Computed values

TaRu2Pd in P4/mmm by DFT-r2SCAN -> states at Fermi level with spin-orbit coupling 0.70 per eV per atom
Zn₂PtMgLa in Imm2, orthorhombic by DFT-r2SCAN -> width of hyperbolic range 0.00 eV, mean interband ε2 from 800 to 2500 nm 43